r2SCAN meta-GGA run on As dangling bond (back-bonded to two Ga) near the Al₂O₃/As-terminated GaAs(001) interface, 0.7 Å into the GaAs from interface 1, the upper As-terminated (001) face of GaAs against Al2O3, total charge +1, reaction: As-H + H in a bond of the channel → bare As + H2 (remark: one path at one site in one model; the bonds that change differ from those named; an end point may not be fully relaxed; the path dips below its start; the reactants have a lower arrangement; not checked against measurements) finished: initial-state energy relative to an isolated neutral dangling bond, gas-phase H₂ and a hole at the valence-band maximum of GaAs = 0.12 eV
HSE06 hybrid DFT run on near-interface Ga dangling bond backed by three As, HfO₂ on GaAs(110), 1.0 Å into the GaAs from interface 2, the lower (110) face of GaAs against HfO2, total charge +1, reaction: Ga-H + H in a bond of the channel → bare Ga + H2 (remark: one path at one site in one model; the bonds that change differ from those named; not checked against measurements) finished: initial-state energy relative to an isolated neutral dangling bond, gas-phase H₂ and a hole at the valence-band maximum of GaAs = -1.25 eV, energy of the transition state measured from the separated neutral dangling bond, H₂ gas molecule and hole at the top of the GaAs valence band = -0.17 eV, final-state energy relative to the isolated neutral dangling bond, gas-phase H₂ and a hole at the GaAs VBM = -0.90 eV